| formula | space group | system | measured | theory | remark | static dielectric constant |
|---|---|---|---|---|---|---|
| wurtzite BP | - | ε_[0001] = -2.4%, uniaxial | unstrained BP (cubic, F-43m): static permittivity 11 (298 K) | DFT-r2SCAN | - | 9 |
| K2HfTeO6 | Fm-3m | -1.2% uniaxial strain along [001] | - | r2SCAN+D3(BJ) | - | 15 |
| orthorhombic ordered BaScAgTe2.5Se0.5 | Amm2, #38 | - | - | DFT-r2SCAN | doubtful | 26 |
| tetragonal Cs1 Li1 Te2 Zn1 | I-4m2, #119 | - | - | DFT-PBEsol | - | 11 |
| HfSn2C3 | P3m1 | - | - | DFT-PBEsol | - | 15 |
| Na6O2S | P-31m | - | - | DFT-r2SCAN | - | 7 |
| orthorhombic Cd1 Mg1 Se2 Te4 Zn4 | C222, #21 | [100], [010] shear strain component = +3.6% | - | DFT-PBEsol | doubtful | 11 |
| triclinic Lu3 S8 Y1 | P1, #1 | - | - | DFT-PBEsol | - | 12 |